{"formula": "CsTm₂Cu₃Se₅", "sg": "Cmcm", "xc": "r²SCAN", "field gradient Vzz (Cs) [×10²¹ V/m²]": 8.49, "field gradient's asymmetry (Cs)": 0.53, "quadrupole coupling size (Cs) [MHz]": 0.704, "highest NQR line (Cs) [MHz]": 0.146}
{"formula": "NiCo₂O₆", "sg": "Cmce", "xc": "r2SCAN+U+rVV10", "field gradient Vzz (Ni) [×10²¹ V/m²]": -2.88, "field gradient's asymmetry (Ni)": 0.04, "quadrupole coupling size (Ni) [MHz]": 11.3, "highest NQR line (Ni) [MHz]": 5.65, "field gradient Vzz (Co) [×10²¹ V/m²]": 13.5, "field gradient's asymmetry (Co)": 0.04}
{"formula": "Ti3Zn4Ga2", "sg": "C2/m", "xc": "r²SCAN", "field gradient Vzz (Ga) [×10²¹ V/m²]": 5.60, "field gradient's asymmetry (Ga)": 0.04, "quadrupole coupling size (Ga) [MHz]": 23.2, "highest NQR line (Ga) [MHz]": 11.6}
{"formula": "Y₃RhCu₂", "sg": "P-3m1", "xc": "r²SCAN", "field gradient Vzz (Rh) [×10²¹ V/m²]": -1.54, "field gradient's asymmetry (Rh)": 0.00, "field gradient Vzz (Cu) [×10²¹ V/m²]": -0.09, "field gradient's asymmetry (Cu)": 0.00, "quadrupole coupling size (Cu) [MHz]": 0.503, "highest NQR line (Cu) [MHz]": 0.252}
{"formula": "NaSbBr2Cl4", "sg": "P42/m", "xc": "r2SCAN+rVV10", "field gradient Vzz (Na) [×10²¹ V/m²]": 0.37, "field gradient's asymmetry (Na)": 0.00, "quadrupole coupling size (Na) [MHz]": 0.940, "highest NQR line (Na) [MHz]": 0.470, "field gradient Vzz (Sb) [×10²¹ V/m²]": -3.45, "field gradient's asymmetry (Sb)": 0.00}
{"formula": "Fr₄RhO₅", "sg": "I4", "xc": "r²SCAN", "field gradient Vzz (Fr) [×10²¹ V/m²]": -28.6, "field gradient's asymmetry (Fr)": 0.92, "field gradient Vzz (Rh) [×10²¹ V/m²]": 21.5, "field gradient's asymmetry (Rh)": 0.00}
{"formula": "Ti₃TaC₂N₂", "sg": "R-3m", "xc": "r²SCAN", "field gradient Vzz (Ta) [×10²¹ V/m²]": -2.01, "field gradient's asymmetry (Ta)": 0.00, "quadrupole coupling size (Ta) [MHz]": 154, "highest NQR line (Ta) [MHz]": 33.0, "field gradient Vzz (C) [×10²¹ V/m²]": 0.09, "field gradient's asymmetry (C)": 0.00}
{"formula": "YRh₆P₄", "sg": "P-6", "xc": "r²SCAN", "field gradient Vzz (Y) [×10²¹ V/m²]": -1.74, "field gradient's asymmetry (Y)": 0.00}